{"formula": "Ti(OMe)4 adsorbed on bare monoclinic HfO2(-111)", "case": "coverage 0.76 per nm², intact", "xc": "r2SCAN+rVV10", "deformation energy of the surface [eV]": 2.34, "deformation energy of the adsorbate [eV]": 2.67, "interaction energy of the deformed adsorbate and surface [eV]": -8.92, "nonlocal dispersion term of the adsorption energy [eV]": -0.85}
{"formula": "EtSH adsorbed on hydroxylated α-Al2O3(1-102), with 4.1 terminal OH and 4.1 bridging OH per nm²", "case": "not dissociated, surface concentration 0.82E14 cm-2", "xc": "r2SCAN+rVV10", "remark": "at best metastable, as a reacted form is lower in r2SCAN+rVV10", "deformation energy of the surface [eV]": 0.57, "deformation energy of the adsorbate [eV]": 0.21, "interaction energy of the deformed adsorbate and surface [eV]": -1.97, "nonlocal dispersion term of the adsorption energy [eV]": -0.34}
{"formula": "HBr on α-cristobalite SiO2 (101) with 4.9 OCH3 per square nanometre", "case": "not dissociated, surface concentration 0.61E14 cm-2", "xc": "r2SCAN+rVV10", "remark": "distant slab atoms move, so it may depend on the cell's size; at best metastable, as a reacted form is lower in r2SCAN+rVV10", "deformation energy of the surface [eV]": 0.08, "deformation energy of the adsorbate [eV]": 0.03, "interaction energy of the deformed adsorbate and surface [eV]": -0.47, "nonlocal dispersion term of the adsorption energy [eV]": -0.12, "zero-point energy change on adsorption [eV]": 0.05, "highest harmonic wavenumber of the adsorbate [cm-1]": 2046}
{"formula": "F2/GaN(0001) with OH and H2O on the top-layer Ga atoms in a 3:1 ratio", "case": "not dissociated, surface concentration 0.95E14 cm-2", "xc": "r2SCAN+rVV10", "remark": "the slab has an unscreened polarization field; the surface is metastable, as it has a lower form; at best metastable, as a reacted form is lower in r2SCAN+rVV10", "deformation energy of the surface [eV]": 0.22, "deformation energy of the adsorbate [eV]": 0.43, "interaction energy of the deformed adsorbate and surface [eV]": -0.97, "nonlocal dispersion term of the adsorption energy [eV]": -0.10, "zero-point energy change on adsorption [eV]": 0.02, "highest harmonic wavenumber of the adsorbate [cm-1]": 581}
{"formula": "EtOH adsorbed on fluorinated monoclinic ZrO2(001), with 7.5 bridging F per nm²", "case": "coverage 0.93 per nm², intact", "xc": "r2SCAN+rVV10", "deformation energy of the surface [eV]": 0.26, "deformation energy of the adsorbate [eV]": 0.04, "interaction energy of the deformed adsorbate and surface [eV]": -1.79, "nonlocal dispersion term of the adsorption energy [eV]": -0.26}